Within r²SCAN, the (112̄0) rhombohedral RuCo₂Ni surface [R3m] (6.3 Å thick layer) is found to have a D(E) averaged from about 0.2 eV below to about 0.2 eV above EF of 1.018 states/eV per atom, a spin polarisation near the Fermi level of -32.84 % and a largest local spin magnetic moment μ_spin of 2.124 μB.
monoclinic Co₃NiAg₂Al₁₅ [Cm] was studied in EAM (force field) (remark: doubtful: it relaxed to a cell whose proportions differ from the given one's by over 8%), where its volume per atom equals 16 Å³ per atom.
Within GGA-PBEsol, trigonal HgSbAs [P3m1] (remark: without LO-TO splitting) is found to have a top zone-centre optical mode of 177 cm⁻¹.
the (100) tetragonal YbNi₂P₂ surface [I4/mmm] (7.7 Å thick layer) was studied in GGA-PBEsol, where its theoretical VBM–CBM gap equals 0.0 eV.
Neutral interstitial C (Cᵢ) in rhombohedral Ti₄CrCN₄ [R3m] (calculated in a cell of 40 atoms) was studied in r2SCAN+rVV10 (remark: doubtful), where its net spin magnetisation per cell equals 9.532 μB.
Within rVV10, the (001) orthorhombic Pd₃CuZn surface [Cmcm] (8.1 Å thick layer) is found to have a theoretical VBM–CBM gap of 0.0 eV.
Within HSE, neutral antisite Ge on the Al sublattice (Ge_Al) in trigonal Ca₃AuAl₃Ge₂ [P31m] (calculated in a cell of 27 atoms) is found to have a D(E) averaged from about 0.4 eV below to about 0.4 eV above EF of 0.181 states/eV per atom.
Within HSE, the (110) monoclinic Ca₂Ru₃O₈ surface [C2/m] (5.0 Å thick layer) (remark: doubtful: it includes the strain energy of another functional's geometry) is found to have a surface energy σ of 0.9 J m-2.
Within r2SCAN+SOC, tetragonal Zr₅Se₄ [I4/m] is found to have a D(E) averaged from about 0.2 eV below to about 0.2 eV above EF of 0.627 states/eV per atom.
the (010) orthorhombic SnPtO₄ surface [Cmmm] (9.9 Å thick layer) was studied in HISS+SOC, where its electron affinity equals 6.4 eV.
Within r2SCAN+D3(BJ), F substituting for O (site 3 of 3) in Ca3SiO5 [P63mc] (1 in 20) (remark: doubtful: it includes the strain energy of another functional's geometry) is found to have an energy of substitution of 2.2 eV.
A neutral Se vacancy (V_Se) (next to 4 Ni) in cubic AuNi₅Se₈ [F4̄3m] (calculated in a cell of 28 atoms) was studied in r²SCAN, where its mean radial displacement of the defect's first coordination shell (positive outward) equals 0.351 Å and its largest host-atom relaxation distance equals 0.972 Å.
Within TASK, monoclinic HfZr₂S₃Se₃ [Cm] (remark: doubtful) is found to have a conduction-band effective mass of 0.65 m_0.
A neutral O interstitial (Oᵢ) in cubic Sc₃Ga [Pm3̄m] (calculated in a cell of 32 atoms) was studied in DFT-LDA, where its D(E) averaged from about 0.4 eV below to about 0.4 eV above EF equals 1.223 states/eV per atom.
Within HSE, a neutral Pb vacancy (site 1 of 3) in Pb4Sn4Se3Te5 [Cm] (32-atom cell) is found to have a theoretical largest energy gap near the Fermi level of 0.414 eV and a theoretical energy gap between occupied and unoccupied states of 0.126 eV.
Within MS-PBEl, Lu substituting for Sr (Lu_Sr) in scheelite SrWO₄ [I4₁/a] (with 25% lutetium) (remark: doubtful: differences from other cells or methods may come from unequal k-meshes, smearings or other settings) is found to have a largest local spin magnetic moment μ_spin of 0.545 μB.
A neutral N vacancy (V_N) (site 1 of 2) in monoclinic YHf₅N₆ [C2/m] (calculated in a cell of 36 atoms) was studied in r²SCAN, where its D(E) averaged from about 0.4 eV below to about 0.4 eV above EF equals 0.291 states/eV per atom.
monoclinic Nb₂Sn₂Te₃S₃Se₂ [Cm] was studied in r2SCAN+rVV10, where its density equals 5.485 g/cm^3, its mean NN distance equals 2.558 Å, its unit-cell parameter a equals 12.57 Å, its b-axis lattice constant equals 7.422 Å, its c lattice constant equals 9.279 Å and its β angle of the conventional unit cell equals 132.1 deg.
Within N12, the (100) orthorhombic GaB₂P₃ surface [Imm2] (6.7 Å thick layer) is found to have an electron affinity of 4.5 eV.
the (112̄0) trigonal HfWN surface [P3m1] (7.8 Å thick layer) was studied in MS1 (remark: doubtful: it includes the strain energy of another functional's geometry), where its surface energy σ equals 2.4 J m-2.
monoclinic Zn₂Ga₂Al₃ [C2/m] was studied in DFT-LDA (remark: doubtful: it includes the strain energy of another functional's geometry), where its enthalpy of formation equals 0.0 eV per atom.
monoclinic Rb₂CaZn₂SeS₃ [Cm] was studied in HSE, where its enthalpy of formation equals -1.4 eV per atom.
the (100) tetragonal Ir₃CuZn₄ surface [I4/mmm] (6.3 Å thick layer) was studied in HSE (remark: doubtful), where its vacuum work function equals 4.9 eV.
the (100) tetragonal TaCo₃ surface [I4/mmm] (5.4 Å thick layer) was studied in GGA-PBEsol, where its vacuum work function equals 4.7 eV.
the (112̄0) rhombohedral FrKCl₂ surface [R3̄m] (11.7 Å thick layer) was studied in HSE12s+SOC, where its theoretical VBM–CBM gap equals 5.2 eV.
the (101̄0) rhombohedral Zr₆RuIn surface [R3̄] (11.7 Å thick layer) was studied in GGA-PBEsol, where its surface energy σ equals 1.9 J m-2.
Within HISS, S substituting for O (S_O) (site 1 of 2) in tetragonal Ba₂CaRuO₆ [I4/m] (with 16.7% sulfur) (remark: not the ground state) is found to have a D(E) averaged from about 0.4 eV below to about 0.4 eV above EF of 0.020 states/eV per atom, a net spin magnetisation per cell of 2 μB and a largest local spin magnetic moment μ_spin of 1.135 μB.
tetragonal YScSb [P4/nmm] was studied in GGA-PBEsol, where its D(E) averaged from about 0.2 eV below to about 0.2 eV above EF equals 0.857 states/eV per atom, its G_VRH equals 44.77 GPa, its polycrystalline Young's modulus (Hill) equals 112.3 GPa, its c11 equals 118.5 GPa, its c12 equals 60.78 GPa and its c13 equals 42.96 GPa.
Within GGA-PBEsol, the (112̄0) hexagonal Hf₄GeC₂P surface [P6̄m2] (6.6 Å thick layer) is found to have a D(E) averaged from about 0.2 eV below to about 0.2 eV above EF of 0.518 states/eV per atom.
Within r²SCAN, Ti substituting for Sc (Ti_Sc) (next to 6 Cl) in rhombohedral Sc₇BCl₁₂ [R3̄] (1/14 substitution) (remark: doubtful: the cells may be in different spin or electronic states, so their differences needn't come from the stated change) is found to have a D(E) averaged from about 0.4 eV below to about 0.4 eV above EF of 0.356 states/eV per atom, a spin polarisation near the Fermi level of -6.02 % and a net spin magnetisation per cell of 1.713 μB.
Within r²SCAN, neutral antisite Te on the Pd sublattice (Te_Pd) (site 3 of 5) in tetragonal CrPd₁₄Te [P4/mmm] (calculated in a cell of 32 atoms) is found to have a D(E) averaged from about 0.4 eV below to about 0.4 eV above EF of 1.008 states/eV per atom, a spin polarisation near the Fermi level of 18.02 % and a largest local spin magnetic moment μ_spin of 3.523 μB.
Within HSE, Nb3MoRu2 [Cmmm] is found to have a theoretical VBM–CBM gap of 0.0 eV.